Simulation summary

At the B1WC level, Ag2MgGeS4 in I-42m shows an atomic volume of 18.6 Å³ per atom.

According to HSE06, GeBi2Se2Te2 in R-3m (at 6 GPa) (remark: doubtful) has a near-Fermi-level density of states (DOS, window half-width ≈ 0.2 eV) of 0.379 states/eV per atom.

At the r2SCAN level, LuNbO4 in I41/amd shows an atomic volume of 14.1 Å³ per atom.

According to PET-MAD-S 1.6 (machine-learned potential), Ir2AgCu3Al2 in R3m (-1% biaxial strain in the (0001) plane) has an atomic volume of 13.1 Å³ per atom.

According to HSE06, GdNbO4 in C2/c has a maximum site-projected spin moment of 6.843 Bohr magnetons.

At the HSE12s level, CaHfN2 in I4_1/amd shows a theoretical VBM–CBM gap of 1.20 eV.

According to r2SCAN, Ru4RhNi in P3m1 (at 5 GPa) has an atomic volume of 12.9 Å³ per atom.

According to rev-vdW-DF2, Ag2HfCl6 in R-3 has a hole effective mass (harmonic mean over directions) of 2.091 m0, a Hill-averaged shear modulus GH of 7.48 GPa, a Hill-averaged Young's modulus of 20.29 GPa, a second-order elastic constant C11 of 34.23 GPa and a second-order elastic constant C12 of 22.11 GPa.

According to WC, TlIrS2 in P6_3/mmc (on the lattice of CsIrS2) has a theoretical VBM–CBM gap of 0.00 eV.

According to PBEsol, ordered GaAs0.75Sb0.25 in P-4m2 (on the lattice of In4As3Sb) has a B0 of 22 GPa.

According to r2SCAN+rVV10, WSn3S2Se6 in P3m1 has a near-Fermi-level density of states (DOS, window half-width ≈ 0.4 eV) of 0.198 states/eV per atom.

At the HSE06 level, Ga4NPAs2 in Pmm2 shows a theoretical VBM–CBM gap of 0.78 eV.

At the revTPSS level, ScPt5As in P4/mmm (on the lattice of ScPt5P) shows a near-Fermi-level density of states (DOS, window half-width ≈ 0.2 eV) of 0.198 states/eV per atom.

According to PBEsol, rock salt YN in Fm-3m (-0.8% biaxial strain in the (110) plane) has a lowest Γ-point phonon frequency excluding acoustic modes (imaginary reported as negative) of 183.3 cm-1.

According to PET-OMat-S (machine-learned potential), FeCo2Rh in I4/mmm has an atomic volume of 12.1 Å³ per atom.

According to PBEsol, Hf3In2 in R-3m (at 2 GPa) has a near-Fermi-level density of states (DOS, window half-width ≈ 0.2 eV) of 0.953 states/eV per atom.